Computed values

crystal; symmetry; system; theory; remark; volume [A^3/atom]
BaCaZnS3; Cmcm; -; DFT (r2SCAN); -; 24.6
Hg3SSeTe; Imm2; -; DFT (PBEsol); -; 29.4
BeMg3S4; Cm; -; SevenNet-l3i5 (machine-learned potential); -; 20.8
InGa3P2As2; P3m1; at 2 GPa; vdW-DF2; -; 24.8
Ba2ZrTaO6; Fm-3m; -; DFT-LDA; -; 13.7
Mg2Cd2ZnTe5; R3m; -; hybrid DFT (HSE06); -; 33.4
ScTiCo4; F-43m; -; r2SCAN+rVV10; -; 12.3
Mg2HgO3; P-6m2; -; MACE-MPA-0 (machine-learned potential); -; 13.9
TlCdInI6; P312; -; r2SCAN+rVV10; -; 41.2
AgAuIn2Bi2; F222; -; DFT (PBEsol); -; 24.1
Mo2AuC; R-3m; -; r2SCAN+SOC; -; 13.9
Ag2TiCl6; R-3; -; AM05; -; 24.1
Al2B; P-3m1; -; BEEF-vdW; -; 14.1
HfW2O8; P-3m1; +0.8% biaxial strain in the (0001) plane; rVV10; doubtful: it relaxed to a cell whose proportions differ from the given one's by over 8%; 15.7
La2CdCuSi2; P-6m2; -; PET-OMat-S (machine-learned potential); -; 23.3
Ga7PBi6; I-4m2; -; BEEF-vdW; -; 32.4
ordered SnSe0.75Te0.25; R-3m; -; DFT (r2SCAN); -; 28.4
ordered Zn0.5Cd0.5AlGaO4; C2/m; -; MACE-MPA-0 (machine-learned potential); -; 10.8
AlIn2B2As5; Cm; -; hybrid DFT (HSE06); -; 20.5
MgHfSiO5; Cc; at 4 GPa; PET-OMAD-S (machine-learned potential); -; 11.7
BaSr2Lu4O9; R3; -; MACE-MPA-0 (machine-learned potential); -; 15.7
Cu2SnBr6; R-3; external pressure of 8 GPa; rVV10; -; 22.2
LuCoIrGe2; I-4m2; (001) biaxial strain, ε = +0.75%; DFT (PBEsol); -; 16.1
MgSnCu3Ag; R3m; -; r2SCAN+SOC; -; 15.5